- clean Ge(100)-p(2×2) buckled-dimer surface after addition of 1.6 HCl per nm², recoil ejection of Cl from the surface, kick along the outward normal to the Cl atom, which has 1 Cl-Ge bond to the surface and is outermost, 1.28 nm² cell at 0 K: PBEsol on r²SCAN geometries (remark: the same calculation in r2SCAN missed its lab check on differences between elements' cohesive energies) frozen-atom removal energy (to take neutral Cl far away with every atom frozen) 3.89 eV
- H-terminated Si(111) with an additional 3.5 H per nm², recoil ejection of H from the surface, kick along the outward normal to the H atom, which has 1 H-Si bond to the surface and is outermost, 1.15 nm² cell at 0 K: r²SCAN (remark: this method missed its lab check on differences between elements' cohesive energies) frozen-atom removal energy (to take neutral H far away with every atom frozen) 3.64 eV
- TiN(100) with 2 O substituted for each N at 2.8 per nm², from the bare surface, recoil ejection of O from the surface, kick along the outward normal to the O atom, which has 1 O-Ti bond to the surface and is outermost, 0.71 nm² cell at 0 K: RPBE on r²SCAN geometries (remark: not checked against measurements) frozen-atom removal energy (to take neutral O far away with every atom frozen) 7.35 eV
- α-Al2O3 (0001) surface after substituting 2 Cl for O at 5.1 per square nanometre, starting from the bare surface, recoil ejection of AlCl from the surface, kick along the outward normal to the group fragment of 1 Al and 1 Cl as a whole with ligands that it shared with its neighbours, which has 2 Al-O, 2 Al-Cl and 1 Cl-Al bonds to the surface and whose Al lies 4.32 Å below the highest atom, 1.37 nm² cell at 0 K: r²SCAN+rVV10 on r²SCAN geometries (remark: not checked against measurements) frozen-atom removal energy (to take neutral fragment of 1 Al and 1 Cl far away with every atom frozen) 10.92 eV
- rearranged form of bare β-Ga2O3(010), then modified (O replaced by 2 Cl: 2.9 per nm²), recoil ejection of Cl from the surface, kick along the outward normal to the Cl atom, which has 1 Cl-Ga bond to the surface and is outermost, 1.37 nm² cell at 0 K: HSE06 on r²SCAN geometries (remark: not checked against measurements) frozen-atom removal energy (to take neutral Cl far away with every atom frozen) 4.05 eV
- initially bare amorphous InGaZnO4, then modified (O replaced by 2 F: 3.4 per nm²), recoil ejection of GaF from the surface, kick along the outward normal to the group GaF as a whole with ligands that it shared with its neighbours, which has 2 Ga-O, 2 Ga-F and 1 F-Zn bonds to the surface and whose Ga lies 1.52 Å below the highest atom, 1.16 nm² cell at 0 K: r²SCAN (remark: not checked against measurements; a learned potential made the glass) frozen-atom removal energy (to take neutral GaF far away with every atom frozen) 9.86 eV
- free monolayer of h-BN, recoil ejection of N from the surface, kick 50° from the outward normal at a random open azimuth to the N atom, which has 3 N-B bonds to the surface and is outermost, 4.06 nm² cell at 0 K: PBEsol on r²SCAN geometries (remark: not checked against measurements) frozen-atom removal energy (to take neutral N far away with every atom frozen) 13.56 eV
- rearranged form of bare monoclinic ZrO2(001), recoil ejection of O from the surface, kick along the outward normal to the O atom, which has 3 O-Zr bonds to the surface and lies 1.62 Å below the highest atom, 1.07 nm² cell at 0 K: HSE06 on r²SCAN geometries (remark: not checked against measurements) frozen-atom removal energy (to take neutral O far away with every atom frozen) 9.26 eV
- α-cristobalite SiO2(101) with 4.9 ≡Si–OH per nm² and 0.6 added HCl per nm², recoil ejection of H2O from the surface, kick along the outward normal to the group H2O as a whole, which has no covalent bonds to the surface and whose O lies 0.34 Å below the highest atom, 1.63 nm² cell at 0 K: PBEsol on r²SCAN geometries (remark: not checked against measurements) frozen-atom removal energy (to take neutral H2O far away with every atom frozen) 0.73 eV
- initially clean Cu(111) with 4.6 O atoms added per nm², recoil ejection of Cu from the surface, kick along the outward normal to the Cu atom, which has 9 Cu-Cu and 1 Cu-O bonds to the surface and lies 1.10 Å below the highest atom, 0.66 nm² cell at 0 K: RPBE on r²SCAN geometries (remark: the same calculation in r2SCAN missed its lab check on differences between elements' cohesive energies) frozen-atom removal energy (to take neutral Cu far away with every atom frozen) 3.81 eV
- a-HfO2 with each replaced O exchanged for 2 F, 10.0 per nm², starting from the bare surface, recoil ejection of HfF from the surface, kick along the outward normal to the group HfF as a whole with ligands that it shared with its neighbours, which has 5 Hf-O, 2 Hf-F and 1 F-Hf bonds to the surface and whose Hf lies 3.97 Å below the highest atom, 1.19 nm² cell at 0 K: RPBE on r²SCAN geometries (remark: not checked against measurements; a learned potential made the glass) frozen-atom removal energy (to take neutral HfF far away with every atom frozen) 17.64 eV
- 1L MoS2 with 2.9 F_S substitutions per nm², recoil ejection of MoF from the surface, kick along the outward normal to the group MoF as a whole with ligands that it shared with its neighbours, which has 5 Mo-S and 1 F-Mo bonds to the surface and whose Mo lies 1.53 Å below the highest atom, 1.40 nm² cell at 0 K: PBEsol on r²SCAN geometries (remark: not checked against measurements) frozen-atom removal energy (to take neutral MoF far away with every atom frozen) 12.66 eV
- initially bare Ru(0001), then modified (added Cl: 15.9 per nm²), recoil ejection of Cl from the surface, kick along the outward normal to the Cl atom, which has 1 Cl-Ru bond to the surface and is outermost, 0.76 nm² cell at 0 K: PBEsol on r²SCAN geometries (remark: the same calculation in r2SCAN missed its lab check on differences between elements' cohesive energies) frozen-atom removal energy (to take neutral Cl far away with every atom frozen) 3.21 eV
- H-capped Si0.5Ge0.5(100)-(2×1) surface (one H per dimer atom) to which 13.1 O per nm² have been added, recoil ejection of H from the surface, kick along the outward normal to the H atom, which has 1 H-O bond to the surface and is outermost, 1.22 nm² cell at 0 K: r²SCAN (remark: not checked against measurements) frozen-atom removal energy (to take neutral H far away with every atom frozen) 5.22 eV
- AlN(10-10), with one NH2 on each top Al and one H on each top N, recoil ejection of H from the surface, kick along the outward normal to the H atom, which has 1 H-N bond to the surface and is outermost, 0.93 nm² cell at 0 K: r²SCAN (remark: not checked against measurements) frozen-atom removal energy (to take neutral H far away with every atom frozen) 4.99 eV
- initially clean Mo(110) with 3.6 Br atoms added per nm², recoil ejection of Br from the surface, kick along the outward normal to the Br atom, which has 3 Br-Mo bonds to the surface and is outermost, 0.84 nm² cell at 0 K: r²SCAN (remark: this method missed its lab check on differences between elements' cohesive energies) frozen-atom removal energy (to take neutral Br far away with every atom frozen) 4.16 eV
- rearranged form of fluorinated wurtzite ZnO(10-10), with F, recoil ejection of Zn from the surface, kick along the outward normal to the Zn atom, which has 4 Zn-F and 1 Zn-O bonds to the surface and lies 1.34 Å below the highest atom, 1.34 nm² cell at 0 K: r²SCAN (remark: not checked against measurements) frozen-atom removal energy (to take neutral Zn far away with every atom frozen) 8.92 eV
- initially clean Al(100) with 12.6 Cl atoms added per nm², recoil ejection of AlCl from the surface, kick along the outward normal to the group fragment of 1 Al and 1 Cl as a whole with ligands that it shared with its neighbours, which has 4 Al-Al and 1 Cl-Al bonds to the surface and whose Al lies 3.74 Å below the highest atom, 1.27 nm² cell at 0 K: r²SCAN+rVV10 on r²SCAN geometries (remark: the same calculation in r2SCAN missed its lab check on differences between elements' cohesive energies) frozen-atom removal energy (to take neutral fragment of 1 Al and 1 Cl far away with every atom frozen) 4.09 eV
- unterminated rutile SnO2(110), recoil ejection of O from the surface, kick 25° from the outward normal at a random open azimuth to the O atom, which has 2 O-Sn bonds to the surface and is outermost, 1.29 nm² cell at 0 K: r²SCAN (remark: not checked against measurements; not converged with the k-mesh) frozen-atom removal energy (to take neutral O far away with every atom frozen) 5.53 eV
- Ir(111), with a quarter layer of O in fcc hollows (2×2), recoil ejection of IrO from the surface, kick along the outward normal to the group IrO as a whole with ligands that it shared with its neighbours, which has 9 Ir-Ir and 2 O-Ir bonds to the surface and whose Ir lies 1.22 Å below the highest atom, 1.02 nm² cell at 0 K: r²SCAN (remark: this method missed its lab check on differences between elements' cohesive energies) frozen-atom removal energy (to take neutral IrO far away with every atom frozen) 10.00 eV
- initially bare β-Si3N4(10-10), then modified (added HF: 0.8 per nm²), recoil ejection of NH from the surface, kick along the outward normal to the group NH as a whole, which has 2 N-Si bonds to the surface and whose N lies 2.06 Å below the highest atom, 1.32 nm² cell at 0 K: PBEsol on r²SCAN geometries (remark: not checked against measurements) frozen-atom removal energy (to take neutral NH far away with every atom frozen) 7.31 eV